Computed values

Crystal	Symmetry	System	Method	Remark	Mean hole mass in HSE06 [mₑ]	experimental value
ZnBeS$_{2}$	Pmn2$_{1}$	-	HSE06 with spin-orbit coupling where it matters, averaged at 300 K, over all directions	-	0.72	-
Ga3AsS3	Pc	carriers: holes	HSE06 with spin-orbit coupling where it matters, averaged at 300 K, over all directions	-	0.95	-
Mg$_{3}$AsP	P3m1	-	HSE06 with spin-orbit coupling where it matters, averaged at 300 K, over all directions	-	0.35	-
Mg$_{6}$ZnAlSbTe$_{7}$	Pmn2$_{1}$	-	HSE06 with spin-orbit coupling where it matters, averaged at 300 K, over all directions	-	0.39	-
CdZn2BeTe4	I-42m	-	HSE06 with spin-orbit coupling where it matters, averaged at 300 K, over all directions	-	0.46	-
Mg$_{23}$ZnSb$_{4}$As$_{4}$N$_{8}$	P4/mmm	-	HSE06 with spin-orbit coupling where it matters, averaged at 300 K, over all directions	-	0.43	-
ZnBe$_{3}$Se$_{4}$	P3m1	-	HSE06 with spin-orbit coupling where it matters, averaged at 300 K, over all directions	-	0.58	-
SrHfN$_{2}$	P4/nmm	-	HSE06 with spin-orbit coupling where it matters, averaged at 300 K, over all directions	-	0.71	-
CuAlTeS	I2$_{1}$2$_{1}$2$_{1}$	-	HSE06 with spin-orbit coupling where it matters, averaged at 300 K, over all directions	-	0.56	-
MgBe$_{3}$TeSe$_{3}$	Pmn2$_{1}$	carriers: holes	HSE06 with spin-orbit coupling where it matters, averaged at 300 K, over all directions	-	0.82	-
Ca$_{2}$SbI	R$\bar{3}$m	-	HSE06 with spin-orbit coupling where it matters, averaged at 300 K, over all directions	-	0.61	-
CuAlSi2P4	I-4	-	HSE06 with spin-orbit coupling where it matters, averaged at 300 K, over all directions	-	0.54	-
TmAgS$_{2}$	I4$_{1}$md	-	HSE06 with spin-orbit coupling where it matters, averaged at 300 K, over all directions	without spin-orbit coupling	0.56	-
AlSb	F$\bar{4}$3m	-	HSE06 with spin-orbit coupling where it matters, averaged at 300 K, over all directions	-	0.38	hole mass 0.4 m_e (zincblende, 300 K)
Cu2MgSiTe4	I-42m	-	HSE06 with spin-orbit coupling where it matters, averaged at 300 K, over all directions	-	0.45	-
ZnGa2P2S	Pmn21	carriers: holes	HSE06 with spin-orbit coupling where it matters, averaged at 300 K	-	0.34	-
Cu$_{2}$BeSiSe$_{2}$S$_{2}$	Pc	-	HSE06 with spin-orbit coupling where it matters, averaged at 300 K, over all directions	-	0.91	-
Tl$_{4}$In$_{3}$AlS$_{8}$	P6$_{3}$/mmc	-	HSE06 with spin-orbit coupling where it matters, averaged at 300 K, over all directions	-	0.40	-
hexagonal diamond Si	P6$_{3}$/mmc	-	HSE06 with spin-orbit coupling where it matters, averaged at 300 K, over all directions	-	0.43	Si (Fd-3m): hole mass 0.537 m_e
BeAl$_{4}$P$_{4}$Se	Pmn2$_{1}$	carriers: holes	HSE06 with spin-orbit coupling where it matters, averaged at 300 K, over all directions	-	0.60	-
AgHg$_{2}$BS$_{4}$	Pmn2$_{1}$	-	HSE06 with spin-orbit coupling where it matters, averaged at 300 K, over all directions	-	1.17	-